Calculated properties

Compound & Space group & Case & Functional & Remark & Mean electron mass [m_e] & measured \\
\hline
Ca2TiO4 & P4122 & +1.5% uniaxial strain along [001] & PBEsol & - & 1.33 & - \\
C$_{4}$H$_{4}$Cl$_{2}$ & P$\bar{1}$ & at 1.5 GPa & r2SCAN+D3(BJ) & - & 0.99 & - \\
C$_{7}$H$_{3}$F$_{2}$N & P2$_{1}$/m & at 4 GPa & r2SCAN+D3(BJ) & doubtful & 3.98 & - \\
PbSrPBr & R3m & +1.5% uniaxial strain along [1-100] & r2SCAN & - & 0.28 & - \\
Ca$_{2}$AuO$_{2}$Cl & R$\bar{3}$m & -2% biaxial strain in the (0001) plane & r2SCAN & - & 0.56 & - \\
SiO$_{2}$ & Cc & - & SCAN+rVV10 & - & 0.57 & SiO2 (amorphous): electron mass = 0.5 m_e (film, tunnelling effective mass, thermally grown thin oxide, Fowler-Nordheim tunnelling) \\
Ba$_{3}$Ti$_{2}$O$_{7}$ & Imm2 & -1% biaxial strain in the (010) plane & rSCAN & - & 0.75 & - \\
ordered Ga$_{0.75}$Al$_{0.25}$P$_{0.25}$As$_{0.75}$ & P3m1 & -1% biaxial strain in the (10-10) plane & r2SCAN & - & 0.16 & - \\
Pb2Cd2S3Se & R3m & - & PBEsol & - & 0.22 & - \\
SbInF6 & R-3 & - & PBEsol & doubtful: it relaxed to a cell whose proportions differ from the given one's by over 8% & 0.61 & - \\
BiSe$_{2}$ & C2/m & - & r2SCAN+D3(BJ) & doubtful & 0.23 & - \\
HfSnS$_{2}$Se$_{2}$ & P$\bar{3}$m1 & - & rev-vdW-DF2 & - & 0.45 & - \\
YVIr$_{2}$Sb$_{2}$ & Pmn2$_{1}$ & - & PBEsol & - & 1.15 & - \\
C5FeSe5 & C2/c & +2% biaxial strain in the (100) plane, other dimensions held & r2SCAN+rVV10 & doubtful & 2.82 & - \\
Mg2Hg2ZnSe5 & R3m & - & LMBJ & - & 0.16 & - \\
calcite-type NiCO$_{3}$ & - & +2% uniaxial strain along [1-100], other dimensions held & PBEsol & not the ground state; doubtful & 2.47 & - \\
MgBe$_{2}$Zn$_{2}$S$_{5}$ & R3m & -3% biaxial strain in the (10-10) plane, other dimensions held & GAM & - & 0.47 & - \\
C$_{6}$H$_{17}$PN$_{2}$O$_{5}$ & P$\bar{1}$ & - & r2SCAN+D3(BJ) & - & 0.83 & - \\
CuIrSnSe$_{4}$ & Imma & - & r2SCAN & - & 0.36 & - \\
monoclinic benzene (C6H6) & P21/c & at 1.5 GPa & r2SCAN+D3(BJ) & - & 1.18 & - \\
ordered Sn$_{1.5}$GeSi$_{0.5}$N$_{4}$ & R3m & -0.5% uniaxial strain along [1-100] & PBEsol & - & 0.21 & - \\
C13H9BrN2O2S & P21/c & - & optPBE-vdW & - & 6.99 & - \\
NaAlSiO$_{4}$ & C2 & - & r2SCAN & - & 0.49 & - \\
orthorhombic WO$_{3}$ & Pbcn & at 8 GPa & PBEsol & doubtful: the result may have an error that comes from the set-up or the analysis & 0.40 & WO3 (P21/c) at ambient pressure: electron mass = 0.9 m_e (298 K, approximate value) \\
alpha-KrF2 & I4/mmm & at 1 GPa & vdW-DF2 & - & 0.96 & - \\
C$_{10}$H$_{12}$P$_{2}$O$_{4}$ & P$\bar{1}$ & at 2 GPa & r2SCAN+D3(BJ) & - & 1.35 & - \\
ordered Cs$_{0.75}$Na$_{0.25}$Se & Immm & - & MS2 & - & 0.40 & - \\
C$_{18}$H$_{10}$Cl$_{2}$O$_{2}$S$_{2}$ & P$\bar{1}$ & -3.6% uniaxial strain along [100] & r2SCAN+D3(BJ) & doubtful & 7.87 & - \\
M-type LuTaO4 & C2/c & -1% biaxial strain in the (001) plane & PBEsol & - & 1.48 & - \\
C13H12Cl2N2OZn & P-1 & at 2 GPa & r2SCAN+D3(BJ) & - & 4.97 & - \\
Ca$_{2}$SnTe$_{3}$ & P$\bar{3}$m1 & - & MVS & - & 0.41 & - \\
CH$_{4}$ & I$\bar{4}$3m & at 0.5 GPa & r2SCAN+D3(BJ) & - & 0.63 & - \\